DFT results

compound  symmetry  case  functional  average DOS within approximately ±0.4 eV of the Fermi level [states/eV per atom]
covellite cupric sulfide  P6_3/mmc  Ag on the Cu site (AgCu) (3-fold site), with 16.7% silver  r²SCAN  0.311